Calculated properties

At the DFT (r2SCAN) level, orthorhombic HfGaSi (hafnium gallium silicide) in Cmcm shows an absorption of a small sphere in water (400 to 700 nm) of 8.9 μm²/μm³ and an absorption of a small sphere in water (700 to 1350 nm) of 6.8 μm²/μm³.
At the DFT (r2SCAN) level, Sr3Al4Sn2 in P-62m shows an absorption of a small sphere in water (400 to 700 nm) of 17 μm²/μm³ and an absorption of a small sphere in water (700 to 1350 nm) of 4.5 μm²/μm³.
According to DFT (r2SCAN), orthorhombic intermetallic La2Zn in Pnma has an absorption of a small sphere in water (400 to 700 nm) of 16 μm²/μm³ and an absorption of a small sphere in water (700 to 1350 nm) of 3.7 μm²/μm³.
At the DFT (r2SCAN) level, tetragonal YPt2GaGe (yttrium platinum gallium germanide) in P4/nmm shows an absorption of a small sphere in water (400 to 700 nm) of 23 μm²/μm³ and an absorption of a small sphere in water (700 to 1350 nm) of 6.8 μm²/μm³.
According to DFT (r2SCAN), cubic intermetallic Sc2CoPd in Fm-3m has an absorption of a small sphere in water (400 to 700 nm) of 22 μm²/μm³ and an absorption of a small sphere in water (700 to 1350 nm) of 5.8 μm²/μm³.
According to DFT (r2SCAN), monoclinic AuRh2Te4 (gold rhodium telluride) in C2/m has an absorption of a small sphere in water (400 to 700 nm) of 18 μm²/μm³ and an absorption of a small sphere in water (700 to 1350 nm) of 5.2 μm²/μm³.
At the DFT (r2SCAN) level, orthorhombic intermetallic Am2Pd2Zn in Immm shows an absorption of a small sphere in water (400 to 700 nm) of 22 μm²/μm³ and an absorption of a small sphere in water (700 to 1350 nm) of 6.1 μm²/μm³.
According to DFT (r2SCAN), orthorhombic intermetallic Y3Cu2Al9 in Immm has an absorption of a small sphere in water (400 to 700 nm) of 11 μm²/μm³ and an absorption of a small sphere in water (700 to 1350 nm) of 4.0 μm²/μm³.